RP-phase Sr3Ti2O7 with 1 Zr_Ti per 2 f.u., stress-free, space group C2, the ideal Ruddlesden-Popper cell's axes a ≤ b / DFT (LDA) (remark: not checked against measurements; its symmetry isn't settled; includes local shifts around the defects) / avg. Ti polar shift ∥ a: 0.000 Å / mean Ti polar displacement ⟨ub⟩: 0.000 Å / mean Ti polar displacement along the c axis: 0.008 Å
(Ga, Cl) co-doped anatase TiO2 (1 Ga_Ti + 1 Cl_O in 8 f.u.), most stable configuration found, fully relaxed cell, P1 symmetry, ideal anatase axes with a ≤ b / DFT (LDA) (remark: not checked against measurements; includes local shifts around the defects) / avg. Ti polar shift ∥ a: 0.025 Å / mean Ti polar displacement ⟨ub⟩: 0.138 Å / mean Ti polar displacement along the c axis: 0.018 Å / P_ion (formal charges): 14.2 μC cm⁻²
perovskite cell of 8 CaTiO3 units with 1 of its titanium atoms replaced by hafnium, stress-free, space group P1, pseudocubic axes a ≤ b ≤ c / DFT (LDA) (remark: not checked against measurements; functionals disagree on how polar it is; includes local shifts around the defects) / avg. Ti polar shift ∥ a: 0.001 Å / mean Ti polar displacement ⟨ub⟩: 0.018 Å / mean Ti polar displacement along the c axis: 0.026 Å
SrTiO3 in the perovskite structure with 1 La and 1 Al substituting for Sr and Ti, respectively, per 4 f.u., lowest arrangement found, (111) film clamped to the lattice of SrRuO3, space group P1, pseudocubic axes a ≤ b ≤ c / r²SCAN+rVV10 (remark: not checked against measurements; functionals disagree on how polar it is; for one orientation of the dopants; omits the quantum motion that keeps real SrTiO3 non-polar; includes local shifts around the defects) / avg. Ti polar shift ∥ a: 0.002 Å / mean Ti polar displacement ⟨ub⟩: 0.021 Å / mean Ti polar displacement along the c axis: 0.006 Å
rutile TiO2 with 4 Ta for Ti and 1 Ti vacancy in 12 formula units, lowest arrangement found, stress-free, space group P1, the ideal rutile cell's axes a ≤ b / DFT-PBEsol (remark: not checked against measurements; the rutile cell can't hold a distortion that may lower it; functionals disagree on whether it's polar; undoped rutile TiO2 comes out much too soft; includes local shifts around the defects) / avg. Ti polar shift ∥ a: 0.019 Å / mean Ti polar displacement ⟨ub⟩: 0.024 Å / mean Ti polar displacement along the c axis: 0.020 Å
anatase TiO2 with 1 Sr for Ti and 2 Ta for Ti in 16 formula units, lowest arrangement found, stress-free, space group C2, the ideal anatase cell's axes a ≤ b / DFT (LDA) (remark: not checked against measurements; includes local shifts around the defects) / avg. Ti polar shift ∥ a: 0.000 Å / mean Ti polar displacement ⟨ub⟩: 0.000 Å / mean Ti polar displacement along the c axis: 0.000 Å / P_ion (formal charges): 1.8 μC cm⁻²
(Gd, H) co-doped rutile TiO2 (1 Ti-site Gd and 1 interstitial H in 8 f.u.), lowest-energy configuration found, relaxed to zero stress, space group P1, parent rutile axes with a ≤ b / r²SCAN+rVV10 (remark: not checked against measurements; undoped rutile TiO2 comes out much too soft; includes local shifts around the defects) / avg. Ti polar shift ∥ a: 0.083 Å / mean Ti polar displacement ⟨ub⟩: 0.059 Å / mean Ti polar displacement along the c axis: 0.012 Å
rutile-structured TiO2 with Al-for-Ti and F-for-O substitutions (1 and 1, respectively, per 8-f.u. supercell), energetically most favorable arrangement found, stress-free monoclinic cell (Cm), referred to ideal rutile axes with a ≤ b / DFT-PBEsol (remark: not checked against measurements; undoped rutile TiO2 comes out much too soft; includes local shifts around the defects) / avg. Ti polar shift ∥ a: 0.015 Å / mean Ti polar displacement ⟨ub⟩: 0.015 Å / mean Ti polar displacement along the c axis: 0.057 Å
rutile TiO2 with 1 Ti replaced by Zn and 1 oxygen vacancy in a supercell of 16 formula units, energetically most favorable arrangement found, stress-free monoclinic cell (Cm), referred to ideal rutile axes with a ≤ b / DFT (LDA) (remark: not checked against measurements; undoped rutile TiO2 comes out much too soft; includes local shifts around the defects) / avg. Ti polar shift ∥ a: 0.021 Å / mean Ti polar displacement ⟨ub⟩: 0.021 Å / mean Ti polar displacement along the c axis: 0.040 Å
rutile TiO2 with 2 Ti replaced by Sc and 1 oxygen vacancy in a supercell of 8 formula units, 0% biaxially strained (110) film, most stable arrangement identified, orthorhombic Imm2, axes as in ideal rutile, taking a ≤ b / DFT-PBEsol (remark: not checked against measurements; for one orientation of the dopants; undoped rutile TiO2 comes out much too soft; includes local shifts around the defects) / avg. Ti polar shift ∥ a: 0.057 Å / mean Ti polar displacement ⟨ub⟩: 0.057 Å / mean Ti polar displacement along the c axis: 0.000 Å / P_ion (formal charges): 8.0 μC cm⁻²
perovskite cell of 8 SrTiO3 units with 2 of its titanium atoms replaced by zirconium, a single unstressed quasirandom cell of Cc symmetry, pseudocubic lattice parameters a ≤ b ≤ c / DFT-PBEsol (remark: not checked against measurements; omits the quantum motion that keeps real SrTiO3 non-polar; includes local shifts around the defects) / avg. Ti polar shift ∥ a: 0.045 Å / mean Ti polar displacement ⟨ub⟩: 0.045 Å / mean Ti polar displacement along the c axis: 0.129 Å
a (100) superlattice of rutile TiO2 and SnO2, 2 and 2 cation planes in turn, stress-free, space group Pc, the ideal rutile cell's axes / DFT-PBEsol (remark: not checked against measurements; undoped rutile TiO2 comes out much too soft) / avg. Ti polar shift ∥ a: 0.000 Å / mean Ti polar displacement ⟨ub⟩: 0.011 Å / mean Ti polar displacement along the c axis: 0.174 Å
coherent rutile TiO2/SnO2 multilayer with periodic (110) stacking, 1/3 cation-plane stacking, zero stress, Pm symmetry, ideal rutile axes a ≤ b / DFT-PBEsol (remark: not checked against measurements; undoped rutile TiO2 comes out much too soft) / avg. Ti polar shift ∥ a: 0.141 Å / mean Ti polar displacement ⟨ub⟩: 0.141 Å / mean Ti polar displacement along the c axis: 0.055 Å / P_ion (formal charges): 9.9 μC cm⁻²
(Sc, H) co-doped rutile TiO2 (1 Ti-site Sc and 1 interstitial H in 8 f.u.), lowest-energy configuration found, relaxed to zero stress, space group P1, parent rutile axes with a ≤ b / r²SCAN+rVV10 (remark: not checked against measurements; undoped rutile TiO2 comes out much too soft; includes local shifts around the defects) / avg. Ti polar shift ∥ a: 0.053 Å / mean Ti polar displacement ⟨ub⟩: 0.011 Å / mean Ti polar displacement along the c axis: 0.001 Å / P_ion (formal charges): 9.4 μC cm⁻²
(La, Li) co-doped rutile TiO2 (1 Ti-site La and 1 interstitial Li in 8 f.u.), lowest-energy configuration found, relaxed to zero stress, space group P1, parent rutile axes with a ≤ b / r²SCAN+rVV10 (remark: not checked against measurements; the rutile cell is partly reconstructed; undoped rutile TiO2 comes out much too soft; includes local shifts around the defects) / avg. Ti polar shift ∥ a: 0.059 Å / mean Ti polar displacement ⟨ub⟩: 0.088 Å / mean Ti polar displacement along the c axis: 0.035 Å
anatase TiO2 supercell of 16 formula units with 1 Sc and 1 Ta substituting for Ti, most stable arrangement identified, unstressed, Pmm2 (No. 25), ideal anatase frame with a ≤ b / r²SCAN+rVV10 (remark: not checked against measurements; includes local shifts around the defects) / avg. Ti polar shift ∥ a: 0.000 Å / mean Ti polar displacement ⟨ub⟩: 0.000 Å / mean Ti polar displacement along the c axis: 0.001 Å / P_ion (formal charges): 0.3 μC cm⁻²
CaTiO3 in the perovskite structure with 1 Y and 1 Al substituting for Ca and Ti, respectively, per 8 f.u., single stress-free SQS cell, P1, axes apc ≤ bpc ≤ cpc / DFT-PBEsol (remark: not checked against measurements; includes local shifts around the defects) / avg. Ti polar shift ∥ a: 0.003 Å / mean Ti polar displacement ⟨ub⟩: 0.018 Å / mean Ti polar displacement along the c axis: 0.024 Å
(Sc, H) co-doped rutile TiO2 (1 Ti-site Sc and 1 interstitial H in 16 f.u.), lowest-energy configuration found, relaxed to zero stress, space group P1, parent rutile axes with a ≤ b / DFT (LDA) (remark: not checked against measurements; the rutile cell can't hold a distortion that may lower it; functionals disagree on how polar it is; undoped rutile TiO2 comes out much too soft; includes local shifts around the defects) / avg. Ti polar shift ∥ a: 0.015 Å / mean Ti polar displacement ⟨ub⟩: 0.006 Å / mean Ti polar displacement along the c axis: 0.012 Å
anatase TiO2 with 2 In for Ti and 1 O vacancy in 12 formula units, lowest arrangement found, stress-free, space group P1, the ideal anatase cell's axes a ≤ b / r²SCAN+rVV10 (remark: not checked against measurements; includes local shifts around the defects) / avg. Ti polar shift ∥ a: 0.007 Å / mean Ti polar displacement ⟨ub⟩: 0.003 Å / mean Ti polar displacement along the c axis: 0.013 Å / P_ion (formal charges): 2.9 μC cm⁻²
perovskite SrTiO3 with 1 Mg for Sr in 8 formula units, stress-free, space group Amm2, pseudocubic axes a ≤ b ≤ c / DFT (LDA) (remark: not checked against measurements; omits the quantum motion that keeps real SrTiO3 non-polar; includes local shifts around the defects) / avg. Ti polar shift ∥ a: 0.000 Å / mean Ti polar displacement ⟨ub⟩: 0.098 Å / mean Ti polar displacement along the c axis: 0.098 Å
anatase TiO2 supercell of 8 formula units with 2 Al and 1 Mo substituting for Ti, lowest-energy arrangement identified, unstressed, Cm, a ≤ b in the ideal anatase setting / r²SCAN+rVV10 (remark: not checked against measurements; includes local shifts around the defects) / avg. Ti polar shift ∥ a: 0.000 Å / mean Ti polar displacement ⟨ub⟩: 0.017 Å / mean Ti polar displacement along the c axis: 0.034 Å / P_ion (formal charges): 1.7 μC cm⁻²
Sc-doped anatase TiO2 (3 Sc substituting for Ti and 1 interstitial Sc per 12 formula units), most stable configuration found, fully relaxed cell, P1 symmetry, ideal anatase axes with a ≤ b / DFT-PBEsol (remark: not checked against measurements; includes local shifts around the defects) / avg. Ti polar shift ∥ a: 0.022 Å / mean Ti polar displacement ⟨ub⟩: 0.027 Å / mean Ti polar displacement along the c axis: 0.006 Å
rutile TiO2 with 2 Ti replaced by Y and 1 oxygen vacancy in a supercell of 8 formula units, pseudomorphic (110) film on RuO2, lowest-energy arrangement identified, monoclinic Cm, parent rutile axes, a ≤ b / DFT-PBEsol (remark: not checked against measurements; the rutile cell is partly reconstructed; for one orientation of the dopants; undoped rutile TiO2 comes out much too soft; includes local shifts around the defects) / avg. Ti polar shift ∥ a: 0.109 Å / mean Ti polar displacement ⟨ub⟩: 0.041 Å / mean Ti polar displacement along the c axis: 0.000 Å
rutile TiO2 with 2 Ti replaced by Al and 1 oxygen vacancy in a supercell of 16 formula units, lowest arrangement found, (001) film at -2% biaxial strain, space group Fmm2, the ideal rutile cell's axes a ≤ b / r²SCAN+rVV10 (remark: not checked against measurements; the rutile cell can't hold a distortion that may lower it; functionals disagree on whether it's polar; undoped rutile TiO2 comes out much too soft; includes local shifts around the defects) / avg. Ti polar shift ∥ a: 0.031 Å / mean Ti polar displacement ⟨ub⟩: 0.031 Å / mean Ti polar displacement along the c axis: 0.000 Å